crystal	space group	method	CIE L*	color coordinate a*	CIELAB yellow-blue coordinate b*	CIELAB chroma
TiIr3B4	P63/m	r²SCAN	76	1	2	2
tetragonal Mg₃PdAu₂	P4/mmm	r²SCAN	92	0.00	1	2
cubic Cu₆ZnO₈	Fm3̄m	r²SCAN	60	-2	-5	6
hexagonal Y₂RhSi₃	P6/mmm	r²SCAN	75	0.00	7	7
hexagonal TaNb₂B₆	P6/mmm	r²SCAN	87	-3	4	5
tetragonal ordered BaGa₀.₅Al₃.₅	P4̄m2	r²SCAN	82	0.00	-4	4
Cu2SbAs	Amm2	r²SCAN	83	-3	6	7
tetragonal Sc₂NiCuC	P4/mmm	r²SCAN	75	-4	7	8
MgTa3Ru4	I4/mmm	r²SCAN	79	0.00	-2	2
Cu3Au-type PtCu₃	-	r²SCAN	83	1	5	5
Ag5Zn	P4/mmm	r²SCAN	97	-2	5	5
cubic TaNi₄Pt	F4̄3m	r²SCAN	80	4	1	4
tetragonal VW₄Si₁₀	I4/mmm	r²SCAN	74	0.00	-3	3
Sc4Mg3Zr	P4/mmm	r²SCAN	78	1	2	2
SrIn5Ga	P4/mmm	r²SCAN	89	0.00	1	1
orthorhombic SrPdO₂	Cmme	r²SCAN	48	8	-3	9
Sc6Zn23Si	Fm-3m	r²SCAN	79	4	3	5
MgPd5Cu2	I4/mmm	r²SCAN	82	1	5	5
cubic HfZrIrPd	F4̄3m	r²SCAN	74	9	26	27
tetragonal MgPd₃Ga₂	P4/mmm	r²SCAN	76	12	11	16
Ag8InSn2	C2/m	r²SCAN	86	-1	1	1
tetragonal CaPd₄As₃	P4/mmm	r²SCAN	72	-4	6	7
orthorhombic CrFeB₂	Amm2	r²SCAN	78	-1	5	5
rhombohedral Ca₂Pd₆Ge	R3̄m	r²SCAN	79	-1	-1	2
FeNi6Zn2	P-62m	r²SCAN	83	0.00	2	2
monoclinic Sr₂Ir₂InSn₃	Cm	r²SCAN	72	3	1	3
cubic LaRh₄Bi₁₂	Im3̄	r2SCAN+rVV10	83	1	3	3
orthorhombic ordered Hf₀.₅Ti₁.₅N	Amm2	r²SCAN	75	-1	1	1
Ca2ScRh5Ge2	P4/mbm	r²SCAN	74	1	10	10
orthorhombic BaSr₂Pd₂	Cmc2₁	r2SCAN+rVV10	73	-1	4	4
rhombohedral Y₈AgGe₃Te₄	R3̄m	r2SCAN+rVV10	67	0.00	4	4
monoclinic PdCu₅	C2/m	r²SCAN	84	1	7	7